Simulation summary

Task: estimate the r2SCAN + T-matrix and Boltzmann transport result for Sc on C's site in 4H-SiC (P63mc) (4H polytype, hexagonal (h) C site, charge +3, 2 unpaired electrons, Sc relaxed off the site, like an interstitial beside a vacancy, no free-carrier scattering, averaged over directions) (remark: this method missed its lab check on dopants that give free carriers; the defect's scattering is probably a little low; leaves out scattering by the defect's spin or reorientation).
Answer: threshold defect concentration (lowering the lattice thermal conductivity at 300 K by 10%) 1.5e+18 cm⁻³ and threshold defect concentration (lowering the lattice thermal conductivity at 300 K by 50%) 3.1e+19 cm⁻³

Q: What does HSE06 (partly with r2SCAN force constants) + T-matrix and Boltzmann transport give for Ge incorporated on the Zr sublattice (Ge$_{Zr}$) in m-zirconium oxide (defect charge q = 0, orientation-averaged) (remark: the same calculation in r2SCAN missed its lab check; the host's anharmonic force constants fit less well than usual)?
A: The threshold defect concentration (lowering the lattice thermal conductivity at 300 K by 10%) is 6.8e+19 cm⁻³.

Q: What does PBEsol (partly with r2SCAN force constants) + T-matrix and Boltzmann transport give for a C interstitial defect (C$_{i}$) in gallium monoarsenide (uncharged, 2 unpaired e⁻) (remark: the same calculation in r2SCAN missed its lab check; leaves out scattering by the defect's spin or reorientation; from a small supercell, whose images affect the defect strongly)?
A: The threshold defect concentration (lowering the lattice thermal conductivity at 300 K by 10%) is 8.3e+18 cm⁻³ and the threshold defect concentration (lowering the lattice thermal conductivity at 300 K by 50%) is 1.7e+20 cm⁻³.

Q: What does HSE06 (partly with r2SCAN force constants) + T-matrix and Boltzmann transport give for a H interstitial defect (H$_{i}$) in zinc monoselenide (defects of charge +1, ignoring scattering from mobile carriers) (remark: the same calculation in r2SCAN missed its lab check on dopants that give free carriers; the defect's scattering is probably a little low; rough, as an atom is too loosely held to be harmonic)?
A: The threshold defect concentration (lowering the lattice thermal conductivity at 300 K by 10%) is 8.8e+18 cm⁻³ and the threshold defect concentration (lowering the lattice thermal conductivity at 300 K by 50%) is 1.4e+20 cm⁻³.

Q: What does HSE06 (partly with r2SCAN force constants) + T-matrix and Boltzmann transport give for Zn incorporated on the In sublattice (Zn$_{In}$) in c-indium sesquioxide (C2 In site, charge state +3, 2 unpaired electrons, phonon scattering by free carriers neglected) (remark: the same calculation in r2SCAN missed its lab check on dopants that give free carriers; the defect's scattering is probably a little low; leaves out scattering by the defect's spin or reorientation; rough, as an atom is too loosely held to be harmonic)?
A: The threshold defect concentration (lowering the lattice thermal conductivity at 300 K by 10%) is 1.6e+19 cm⁻³ and the threshold defect concentration (lowering the lattice thermal conductivity at 300 K by 50%) is 2.9e+20 cm⁻³.

Q: What does PBEsol (partly with r2SCAN force constants) + T-matrix and Boltzmann transport give for Co on Sn's site in rutile SnO2 (P42/mnm) (neutral, 1 unpaired electron, averaged over directions) (remark: the same calculation in r2SCAN missed its lab check; leaves out scattering by the defect's spin or reorientation; sensitive to a small gap between the defect's levels)?
A: The threshold defect concentration (lowering the lattice thermal conductivity at 300 K by 10%) is 4.8e+19 cm⁻³ and the threshold defect concentration (lowering the lattice thermal conductivity at 300 K by 50%) is 8.2e+20 cm⁻³.

Q: What does r2SCAN + T-matrix and Boltzmann transport give for Ni on Si's site in diamond cubic Si (Fd-3m) (charge -1, 1 unpaired electron, no free-carrier scattering) (remark: this method missed its lab check on dopants that give free carriers; leaves out scattering by the defect's spin or reorientation; rough, as its electronic state depends on the k-points; sensitive to a small gap between the defect's levels)?
A: The threshold defect concentration (lowering the lattice thermal conductivity at 300 K by 10%) is 1.1e+18 cm⁻³ and the threshold defect concentration (lowering the lattice thermal conductivity at 300 K by 50%) is 2.5e+19 cm⁻³.

Q: What does r2SCAN + T-matrix and Boltzmann transport give for Ni on B's site in zinc-blende BP (F-43m) (charge +1, no free-carrier scattering) (remark: this method missed its lab check on dopants that give free carriers; rough, as its electronic state depends on the k-points)?
A: The threshold defect concentration (lowering the lattice thermal conductivity at 300 K by 10%) is 6.4e+17 cm⁻³ and the threshold defect concentration (lowering the lattice thermal conductivity at 300 K by 50%) is 1.5e+19 cm⁻³.

Task: estimate the r2SCAN + T-matrix and Boltzmann transport result for interstitial P in cubic BAs (F-43m) (charge +1, no free-carrier scattering) (remark: this method missed its lab check on dopants that give free carriers).
Answer: threshold defect concentration (lowering the lattice thermal conductivity at 300 K by 10%) 3.6e+17 cm⁻³ and threshold defect concentration (lowering the lattice thermal conductivity at 300 K by 50%) 3.7e+18 cm⁻³

Q: What does PBEsol (partly with r2SCAN force constants) + T-matrix and Boltzmann transport give for Au incorporated on the In sublattice (Au$_{In}$) in indium monoarsenide (uncharged, 2 unpaired e⁻) (remark: the same calculation in r2SCAN missed its lab check; leaves out scattering by the defect's spin or reorientation; from a small supercell, whose images affect the defect strongly; the host's gap nearly or wholly closes in this functional)?
A: The threshold defect concentration (lowering the lattice thermal conductivity at 300 K by 10%) is 3.8e+18 cm⁻³ and the threshold defect concentration (lowering the lattice thermal conductivity at 300 K by 50%) is 7.4e+19 cm⁻³.

Q: What does PBEsol (partly with r2SCAN force constants) + T-matrix and Boltzmann transport give for Pd incorporated on the Ga sublattice (Pd$_{Ga}$) in beta-gallia (C2/m) (defect of charge +1 on the octahedral gallium site, ignoring scattering by free electrons and holes, mean over crystal directions) (remark: the same calculation in r2SCAN missed its lab check on dopants that give free carriers; the defect's scattering is probably a little low)?
A: The threshold defect concentration (lowering the lattice thermal conductivity at 300 K by 10%) is 2e+20 cm⁻³.

Q: What does PBEsol (partly with r2SCAN force constants) + T-matrix and Boltzmann transport give for Co on Ga's site in wurtzite GaN (P63mc) (charge +2, no free-carrier scattering, averaged over directions) (remark: the same calculation in r2SCAN missed its lab check on dopants that give free carriers; the defect's scattering is probably a little low; the change in the bonds probably reaches beyond the atoms calculated; from a small supercell, whose images affect the defect strongly)?
A: The threshold defect concentration (lowering the lattice thermal conductivity at 300 K by 10%) is 1.4e+19 cm⁻³ and the threshold defect concentration (lowering the lattice thermal conductivity at 300 K by 50%) is 3.6e+20 cm⁻³.